Computed values

r2SCAN gives Ag6(TeO6)(O2) (space group R-3) an elongation of the equilibrium crystal shape of 1, a degree of flatness of the equilibrium particle shape of 1.26, a relative area of the most exposed facet family in the Wulff construction of 41 %, an area-weighted mean surface energy from the Wulff construction of 0.55 J/m^2, a formation energy of a 5 nm nanoparticle of -0.317 eV per atom and an equilibrium morphology sphericity of 0.933. r2SCAN+rVV10 predicts that CaCdGa (space group #12) has an elongation of the equilibrium crystal shape of 1.14, a degree of flatness of the equilibrium particle shape of 1.1, a relative area of the most exposed facet family in the Wulff construction of 24 %, an area-weighted mean surface energy from the Wulff construction of 0.974 J/m^2, a formation energy of a 5 nm nanoparticle of -0.301 eV per atom and an equilibrium morphology sphericity of 0.94. r2SCAN+rVV10 predicts that SrHfO3 (space group #63) has an elongation of the equilibrium crystal shape of 1.032, a degree of flatness of the equilibrium particle shape of 1.04, a relative area of the most exposed facet family in the Wulff construction of 19 %, an area-weighted mean surface energy from the Wulff construction of 1.61 J/m^2, a formation energy of a 5 nm nanoparticle of -3.534 eV per atom and an equilibrium morphology sphericity of 0.93. r2SCAN+U gives Bi2FeGaO6 (space group P1) an elongation of the equilibrium crystal shape of 1.07.